crystal  symmetry  measured  theory  remark  result
Ba3RuNb4O14F(0 0 1) surface  P4bm  -  r²SCAN  -  surface energy 0.78 J/m²
Co2Au2Se5  C2/m  -  r2SCAN+rVV10  -  largest atomic moment 0.23 μB; magnetisation 0.02 T; size of the spin polarisation at Fermi level 34 %
Zn2GaAsN4  I-42m  -  HSE06  -  calculated band gap 2.62 eV
SrCeBiAuO6(2 1 0) surface  P2/m  -  r²SCAN  -  surface energy 0.56 J/m²
Mn5BeB2  I4/mcm  -  r²SCAN  -  density 6.54 g/cm³; energy above competing phases 57 meV/atom; cohesive energy 4.26 eV/atom; states at Fermi level 0.36 per eV per atom
Sc2CoSi2(2 0 -1) surface  C2/m  -  r²SCAN  -  work function 3.23 eV
calcium sulfate  P3_121  CaSO4 (Cmcm): formation enthalpy = -1432.7 kJ/mol (298 K)  r²SCAN  -  energy of formation -2.35 eV per atom
Hf12W3Ir49  Fm-3m  -  r²SCAN  -  energy of formation -0.72 eV per atom
MnFe3In4O12  Pmmn  -  r2SCAN+U  -  gain of a spin spiral over the lowest collinear order 4.4 meV per magnetic atom; twist of the spin spiral 221 ° per nm; period of the spin spiral 16 Å; angle from collinear of the spiral's nearest spins that turn 75 °
Ag2RhF6  P4_2/mnm  -  HSE06  -  calculated least direct gap 0.98 eV
silver tellurite(1 1 0) surface  P2_1/c  -  r²SCAN  -  surface energy 0.33 J/m²
GaTiO3  P-31m  -  r2SCAN+U  -  density 4.10 g/cm³; energy above competing phases 37 meV/atom
Co2TiIn  Pmma  -  PBEsol+DMFT at 600 K with a fixed double counting  -  magnetic ions' share of the states at the poorer edge of the gap by DMFT, taken as 0 if there is no gap or a wide band sets it 0.00 %
Ti6MnC6N  R-3  -  r²SCAN  -  shear modulus 200 GPa; Young's modulus 480 GPa
YAlB2O6  P212121  -  r2SCAN+U  -  volume 9.0 Å³ per atom
HfCO4  P-1  -  r2SCAN+rVV10  -  volume 12.4 Å³ per atom
TiFeAs2  P-3m1  -  r²SCAN  -  largest atomic moment 2.65 μB; magnetisation 0.00 T; size of the spin polarisation at Fermi level 0.00 %; lead of parallel spins over the best other order -93 meV per magnetic atom
LuMoO3  P6322  -  r²SCAN  -  energy of formation -2.72 eV per atom
Cr2(OH)3Cl3  Cm  -  r2SCAN+U  not an altermagnet  spin polarisation of a current along its best direction 0.00 %; largest altermagnetic splitting 0.00 eV; mean altermagnetic splitting 0.000 eV
In2HfO5  P2_1/c  -  r²SCAN  -  energy above competing phases 67 meV/atom
ZrMoN2  Pnma  -  r²SCAN  -  calculated band gap 0.00 eV
Fe3Ni  P4/mmm  -  r²SCAN  -  shear modulus 82 GPa; Young's modulus 215 GPa
Pt2SnVSe6  Pmn21  -  r2SCAN+rVV10  -  energy of formation -0.56 eV per atom
CrTeI  F-43m  -  r2SCAN+rVV10  -  largest atomic moment 3.25 μB; magnetisation 0.00 T; lead of parallel spins over the best other order -12 meV per magnetic atom